When RbCa2RhH8 in P-3m1 is calculated with r²SCAN, the scattering efficiency of the strongest Raman line between 1800 and 2800 cm⁻¹ is 497.9 10⁻⁹ per cm and steradian.
We ran r²SCAN on CaH$_8$Mg$_2$Os in P$\bar{3}$m1 and found that its scattering efficiency of the strongest Raman line between 1800 and 2800 cm⁻¹ is 594.2 10⁻⁹ per cm and steradian.
When CaH$_6$MgOs in F$\bar{4}$3m is calculated with r²SCAN, the scattering efficiency of the strongest Raman line between 1800 and 2800 cm⁻¹ is 635.7 10⁻⁹ per cm and steradian.
We ran r²SCAN on Rb3RhH6 in Fm-3m and found that its scattering efficiency of the strongest Raman line between 1800 and 2800 cm⁻¹ is 115.9 10⁻⁹ per cm and steradian.
We ran r²SCAN on Li$_2$PtH$_6$ (lithium hexahydridoplatinate(IV)) in Fm$\bar{3}$m and found that its scattering efficiency of the strongest Raman line between 1800 and 2800 cm⁻¹ is 1860.7 10⁻⁹ per cm and steradian.
When NaBH4 in P42/nmc is calculated with r²SCAN, the scattering efficiency of the strongest Raman line between 1800 and 2800 cm⁻¹ is 328.2 10⁻⁹ per cm and steradian.
When Ca$_2$H$_7$Rh in R$\bar{3}$m is calculated with r²SCAN, the scattering efficiency of the strongest Raman line between 1800 and 2800 cm⁻¹ is 640.7 10⁻⁹ per cm and steradian.